Li2HgBi (Fm-3m) | r2SCAN+rVV10 | net magnetic moment: 0.0 μB per atom
orthorhombic ThPS (Imma) | r2SCAN | net magnetic moment: 0.0 μB per atom
orthorhombic PtBeSi (C2221) | r2SCAN | net magnetic moment: 0.0 μB per atom
trigonal LiScSe2 (P-3m1) | r2SCAN | net magnetic moment: 0.0 μB per atom